Q: What does DFT-r2SCAN give for Mo4InGaC2 [P-6m2]?
A: The abs. cross section per particle volume (small sphere in water, 400–700 nm) is 12 μm²/μm³ and the abs. cross section per particle volume (small sphere in water, 700–1350 nm) is 5.1 μm²/μm³.

Task: estimate the DFT-r2SCAN result for Ca2Pt2InSn3 [Cm].
Answer: abs. cross section per particle volume (small sphere in water, 400–700 nm) 16 μm²/μm³ and abs. cross section per particle volume (small sphere in water, 700–1350 nm) 6.7 μm²/μm³

Task: estimate the DFT-r2SCAN result for the Zr-Cu-Sn compound Zr₃Cu₄Sn₆ [I4/mmm].
Answer: abs. cross section per particle volume (small sphere in water, 400–700 nm) 12 μm²/μm³ and abs. cross section per particle volume (small sphere in water, 700–1350 nm) 4.1 μm²/μm³

Task: estimate the DFT-r2SCAN result for the Mo-Pt compound MoPt₃ [I4/mmm].
Answer: abs. cross section per particle volume (small sphere in water, 400–700 nm) 6.8 μm²/μm³ and abs. cross section per particle volume (small sphere in water, 700–1350 nm) 2.9 μm²/μm³